Simulation summary

We ran DFT (r2SCAN) on Al(OH)$_3$ (P2$_1$2$_1$2$_1$) and found that its calculated lowest direct bandgap is 6.74 eV.

We ran r2SCAN+rVV10 on Ag$_2$BeSnTe$_4$ (I$\bar{4}$2m) (remark: without LO-TO splitting) and found that its highest phonon wavenumber at q = 0 (without LO–TO splitting) is 453 cm-1.